When the reaction O-WF5* + MeOH → O-WF4(OMe)* + HF (co-reactant's ligand exchange; following O-H* + WF6 → O-WF5* + HF; the grafted W is bonded to one O of the surface) on OH-terminated α-cristobalite SiO₂(101) with 4.9 OH nm⁻² as single silanols (A_cell = 1.63 nm²) is calculated with HSE06-D3(BJ)//r2SCAN+rVV10 (remark: not checked against measurements), the reactant E_ad (negative for exothermic adsorption) is -0.84 eV, the ΔE from infinitely separated reactants to infinitely separated products is -0.28 eV, the net energy change for adsorption plus surface reaction, starting from separated reactants and excluding product desorption is -0.66 eV and the energy cost of releasing the product molecule from the surface into the gas phase is 0.38 eV.